{"compound": "Mo5RuPtAl", "space_group": "Pmm2, No. 25", "system": "neutral interstitial H (H_i), 32-atom cell", "method": "r2SCAN+D3(BJ)-ATM", "density of states within about 0.4 eV of the Fermi level [states/eV per atom]": 0.574}
{"compound": "Bi3AsSe2", "space_group": "C2/c, No. 15", "system": "neutral vacant Bi site (VBi) (site 2 of 2), 36-atom cell", "method": "MGGAC", "remark": "doubtful: the cells may differ in a second way, such as a distortion that only some of them made, so their differences needn't come from the stated change", "density of states within about 0.4 eV of the Fermi level [states/eV per atom]": 0.350}
{"compound": "Y2PdAu3Al4", "space_group": "P-4m2, No. 115", "system": "Fe dopant on a Pd site (FePd), 1 in 4", "method": "r2SCAN+rVV10", "density of states within about 0.4 eV of the Fermi level [states/eV per atom]": 0.459, "spin polarisation near the Fermi level [%]": -3.59, "net spin moment of the cell [μB]": 2.449, "largest spin moment on one atom [μB]": 2.711}
{"compound": "La2NiZn3", "space_group": "Pmm2, No. 25", "system": "Cd dopant on a Zn site (CdZn) (next to 1 Ni and 2 Zn), 1 in 12", "method": "r2SCAN+SOC", "density of states within about 0.4 eV of the Fermi level [states/eV per atom]": 0.783}
{"compound": "HfZrTi3N5", "space_group": "R3m, No. 160", "method": "DFT (r2SCAN)", "density of states within about 0.4 eV of the Fermi level [states/eV per atom]": 0.380}
{"compound": "FeAl6Si2", "space_group": "P-62m", "method": "DFT (r2SCAN)", "density of states within about 0.4 eV of the Fermi level [states/eV per atom]": 0.347}
{"compound": "Sr2RuGaN", "space_group": "P4/mmm, No. 123", "system": "neutral vacant N site (VN), 30-atom cell", "method": "DFT (PBEsol)", "density of states within about 0.4 eV of the Fermi level [states/eV per atom]": 0.584}
{"compound": "Si6CSn3Ge2", "space_group": "C2, No. 5", "method": "WC", "density of states within about 0.4 eV of the Fermi level [states/eV per atom]": 0.103}
{"compound": "ZrPd2P2", "space_group": "P-3m1", "system": "neutral C interstitial, 30-atom cell", "method": "vdW-DF2", "density of states within about 0.4 eV of the Fermi level [states/eV per atom]": 0.531}
{"compound": "Ir2CoGa4", "space_group": "R-3m, No. 166", "system": "neutral Co antisite on the Ga site (CoGa) (13-fold site), 28-atom cell", "method": "hybrid DFT (HSE06)", "density of states within about 0.4 eV of the Fermi level [states/eV per atom]": 0.274, "spin polarisation near the Fermi level [%]": -28.62, "net spin moment of the cell [μB]": 8.136, "largest spin moment on one atom [μB]": 2.233}
{"compound": "MnPtNi2", "space_group": "I-4m2, No. 119", "system": "Zn dopant on a Mn site (ZnMn), 1 in 8", "method": "DFT (r2SCAN)", "density of states within about 0.4 eV of the Fermi level [states/eV per atom]": 0.884, "spin polarisation near the Fermi level [%]": -53.39, "largest spin moment on one atom [μB]": 3.843}
{"compound": "Ge7Sb", "space_group": "R3m", "method": "DFT (PBEsol)", "remark": "doubtful: the k-mesh, or the interpolation on it, may be too coarse", "density of states within about 0.4 eV of the Fermi level [states/eV per atom]": 0.542}